First-principles data

DFT-PBEsol predicts that epsilon-Cu3Sn (space group Pmmn) (+1.2% biaxial strain in the (001) plane) has a computed band gap Eg of 0.00 eV. Measurements on unstrained Cu3Sn (phase not stated) find a band gap of 0 eV (a metal, no gap).